When Nb3MnB7 (space group Cmcm) is calculated with r2SCAN, the formation energy is -0.68 eV/atom.

When CdCuF6Rh (space group P4_2nm) is calculated with r2SCAN, the formation energy is -1.88 eV/atom.

When AgCaMg4 (space group Pmma) is calculated with r2SCAN, the formation energy is -0.13 eV/atom.

When AgAuLa4 (space group P4/mcc) is calculated with r2SCAN, the formation energy is -0.38 eV/atom.